DFT results

[DD-PBE0 on HSE06 geometries] baddeleyite (ZrO2), O-site N paired with Zr-site Y (NO–YZr), charge +1, spin 1/2, on the O site with 3 Zr at a mean 2.09 Å, about C1 symmetry, nucleus: Zr with 7 O at 2.04 to 2.30 Å, 3.14 Å from the atom with the most spin: quadrupole coupling eQVzz/h of ⁹¹Zr = -36.2 MHz, net spin on the atom (in its Voronoi cell) = 0.011 electrons